Computed values

C on Ga's site with added H near the interface of Al2O3 on GaN(0001), 1.3 Å into the GaN from its (0001) gallium-face interface with Al2O3 (interface 1) by r2SCAN (remark: one site in one model; one charge is only metastable; the same calculation in HSE06 missed its lab check) -> thermodynamic charge transition level ε(0/-1) referenced to the GaN valence band maximum 3.16 eV
interstitial H atom near the interface of Si3N4 with GaN(1-100), 2.2 Å into GaN off interface 2, relaxed to 1 N bond(s) at charge +1 and to 3 Ga bond(s) at charge -1 by HISS (remark: one site in one model; its rebonding leaves an atom further out short of a bond; the same calculation in HSE06 missed its lab check) -> thermodynamic charge transition level ε(+1/-1) referenced to the GaN valence band maximum 3.50 eV
Ga vacancy decorated with H near the interface of a pseudomorphic Al0.25Ga0.75N layer on GaN(0001), 4.2 Å into the Al0.25Ga0.75N from interface 1, the Ga face, (0001), of GaN against Al0.25Ga0.75N by HISS (remark: one site in one model; a broken-symmetry spin state; the same calculation in HSE06 missed its lab check) -> thermodynamic charge transition level ε(+1/0) referenced to the GaN valence band maximum 1.19 eV
interstitial H atom near the interface of SiO2 with GaN(1-100), distance to interface 1 = 0.1 Å, in a-SiO2, CN(N) = 1 at q = +1, CN(N) = 1 at q = -1 by TASK (remark: one site in one model; the H stays a proton, with its electrons on the stack's own atoms; its depth differs with its charge; the same calculation in HSE06 missed its lab check) -> thermodynamic charge transition level ε(+1/0) referenced to the GaN valence band maximum 2.51 eV
interstitial H near the interface of HfO2 on GaN(0001), 5.1 Å into the GaN from interface 2, the N face, (000-1), of GaN against HfO2, bonded to 1 N at charge +1, bonded to 3 Ga at charge -1 by r2SCAN (remark: one site in one model; one charge is only metastable; the same calculation in HSE06 missed its lab check) -> thermodynamic charge transition level ε(+1/0) referenced to the GaN valence band maximum 3.55 eV, thermodynamic charge transition level ε(+1/-1) referenced to the GaN valence band maximum 2.42 eV
interstitial H near the interface of Al2SiO5 on GaN(0001), 0.3 Å into the GaN from interface 2, the N face, (000-1), of GaN against Al2SiO5, bonded to 1 N at charge +1, bonded to 1 Si at charge -1 by r2SCAN (remark: one site in one model; one charge is only metastable; the same calculation in HSE06 missed its lab check) -> thermodynamic charge transition level ε(+1/-1) referenced to the GaN valence band maximum 2.46 eV
near-interface V_Al in a pseudomorphic Al0.5Ga0.5N/GaN(0001) heterostructure, GaN (000-1) N-face against Al0.5Ga0.5N, interface 2, 1.0 Å into Al0.5Ga0.5N, site bonded to 4 N by r2SCAN (remark: one site in one model; a metastable level in HSE06; the defect moves or rebonds away from this site; not converged with the cell's size; the same calculation in HSE06 missed its lab check) -> thermodynamic charge transition level ε(+3/+2) referenced to the GaN valence band maximum 0.38 eV